First-principles data

Calculations on Cr2ScGe2 in I4/mmm, tetragonal with optB88-vdW yield an atomic volume of 16.3 Å³ per atom.
Calculations on C6H14N2 in P21/c, monoclinic with HSE06+D3 yield a conduction-band effective mass of 1.16 m_e.